Calculated properties

Ba2IrS (space group P21/m) by r²SCAN+rVV10 => electric field gradient V$_{zz}$ at Ir 4.06 ×10²¹ V/m², asymmetry parameter of the electric field gradient at Ir 0.90, magnitude of C$_Q$(Ir) 80.1 MHz, highest pure quadrupole resonance frequency of iridium 45.2 MHz
Ba6Rh2Pd (space group P-31m) by r2SCAN => electric field gradient V$_{zz}$ at Ba 6.32 ×10²¹ V/m², asymmetry parameter of the electric field gradient at Ba 0.98, magnitude of C$_Q$(Ba) 36.1 MHz, highest pure quadrupole resonance frequency of barium 20.7 MHz, electric field gradient V$_{zz}$ at Rh -1.69 ×10²¹ V/m², asymmetry parameter of the electric field gradient at Rh 0.03
Ir$_2$La$_5$Ge (space group I4/mcm, no. 140) by r2SCAN => electric field gradient V$_{zz}$ at Ir -12.3 ×10²¹ V/m², asymmetry parameter of the electric field gradient at Ir 0.34, magnitude of C$_Q$(Ir) 243 MHz, highest pure quadrupole resonance frequency of iridium 124 MHz
AuRhS2 (space group C2/c) by r2SCAN => electric field gradient V$_{zz}$ at Au -38.5 ×10²¹ V/m², asymmetry parameter of the electric field gradient at Au 0.17, magnitude of C$_Q$(Au) 509 MHz, highest pure quadrupole resonance frequency of gold 256 MHz
CoRh2Ir (space group I-4m2) by r2SCAN => electric field gradient V$_{zz}$ at Ir 2.42 ×10²¹ V/m², asymmetry parameter of the electric field gradient at Ir 0.00
Al$_2$Cu$_2$PtNiHf$_2$ (space group P$\bar{4}$m2, no. 115) by r2SCAN => electric field gradient V$_{zz}$ at Hf -4.79 ×10²¹ V/m², magnitude of C$_Q$(Hf) 390 MHz, highest pure quadrupole resonance frequency of hafnium 76.2 MHz
OsLuB$_2$ (space group Pnma, no. 62) by r2SCAN => electric field gradient V$_{zz}$ at Os 16.9 ×10²¹ V/m², asymmetry parameter of the electric field gradient at Os 0.68
Au$_2$GeTe$_3$ (space group Cmc2$_1$, no. 36) by r²SCAN+rVV10 => electric field gradient V$_{zz}$ at Au 7.91 ×10²¹ V/m², asymmetry parameter of the electric field gradient at Au 0.54, magnitude of C$_Q$(Au) 105 MHz, highest pure quadrupole resonance frequency of gold 54.8 MHz
SnAu$_2$Y (space group P6$_3$/mmc, no. 194) by r2SCAN => electric field gradient V$_{zz}$ at Au -4.94 ×10²¹ V/m², asymmetry parameter of the electric field gradient at Au 0.00, magnitude of C$_Q$(Au) 65.3 MHz, highest pure quadrupole resonance frequency of gold 32.7 MHz
Au$_2$Cu$_5$Pt$_2$ (space group C2/m, no. 12) by r2SCAN => electric field gradient V$_{zz}$ at Pt -1.50 ×10²¹ V/m², asymmetry parameter of the electric field gradient at Pt 0.16, electric field gradient V$_{zz}$ at Au -4.75 ×10²¹ V/m², asymmetry parameter of the electric field gradient at Au 0.36, magnitude of C$_Q$(Au) 62.9 MHz, highest pure quadrupole resonance frequency of gold 32.1 MHz
AuPd$_9$V$_2$ (space group P4/mmm, no. 123) by r2SCAN => electric field gradient V$_{zz}$ at Au 4.74 ×10²¹ V/m², asymmetry parameter of the electric field gradient at Au 0.00
Pd$_4$CrV (space group P4/mmm, no. 123) by r2SCAN => electric field gradient V$_{zz}$ at V -1.27 ×10²¹ V/m², asymmetry parameter of the electric field gradient at V 0.37, magnitude of C$_Q$(V) 1.59 MHz, highest pure quadrupole resonance frequency of vanadium 0.337 MHz, electric field gradient V$_{zz}$ at Cr -0.28 ×10²¹ V/m², asymmetry parameter of the electric field gradient at Cr 0.13
PtYCa (space group C2/m, no. 12) by r2SCAN => electric field gradient V$_{zz}$ at Pt 18.5 ×10²¹ V/m², asymmetry parameter of the electric field gradient at Pt 0.62
Ga$_4$CuPtY$_2$ (space group Amm2, no. 38) by r2SCAN => electric field gradient V$_{zz}$ at Pt 13.3 ×10²¹ V/m², asymmetry parameter of the electric field gradient at Pt 0.40
ZnPtPdTi (space group I$\bar{4}$m2, no. 119) by r2SCAN => electric field gradient V$_{zz}$ at Pd -1.40 ×10²¹ V/m²
PtNi$_2$La (space group R$\bar{3}$m, no. 166) by r2SCAN => electric field gradient V$_{zz}$ at Pt 31.0 ×10²¹ V/m², asymmetry parameter of the electric field gradient at Pt 0.00